Simulation summary

Zr2MoAu (space group #225) by GGA-PBEsol => DOS near EF (about ±0.2 eV) 0.787 states/eV per atom, mean Fermi velocity ⟨vF⟩ 4.060 10⁵ m/s
TiTe2 (space group #186) by r2SCAN+D3(BJ) => DOS near EF (about ±0.2 eV) 0.436 states/eV per atom
MgZn3Se2Te2 (space group #38) by r²SCAN => density 4.941 g/cm³, mean distance to the closest neighbouring atom 2.540 Å, unit-cell parameter a 4.210 Å, cell length b 8.492 Å, c-axis lattice parameter 11.91 Å, average distance from the Mg site to its 4 nearest neighbors 2.650 Å
GeSiC (space group #44), [100] axis strained uniaxially by -1.5% by GGA-PBEsol => calculated Eg 0.00 eV
Be2CdZn3Te6 (space group #156), +4.5% shear deformation between [1-100] and [11-20] by r2SCAN+D3(BJ)-ATM => direction-averaged optical dielectric constant 7.495, direction-averaged n(0) 2.738
Ni3PtAu4 (space group R-3m) by GGA-PBEsol => bulk modulus 201 GPa
SrAlInSnO6 (space group #146), -2% equibiaxial strain in (11-20) by HSE06+BSE => refractive index n at 589 nm with electron-hole interaction 1.945
Ti2S (space group #194) by rev-vdW-DF2 => DOS near EF (about ±0.2 eV) 0.731 states/eV per atom
PdSi2 (space group #225) by r2SCAN+rVV10 => DOS near EF (about ±0.4 eV) 0.270 states/eV per atom
Fr2CuAgO4 (space group #38) by GGA-PBEsol (remark: doubtful) => static dielectric constant ε0 7.7
LaAgPt2Tl2 (space group #66) by AM05 => DOS near EF (about ±0.4 eV) 0.643 states/eV per atom
ZnN2F2 (space group #12), at p = 0.5 GPa by rVV10 => mean atomic volume 13.8 Å³/atom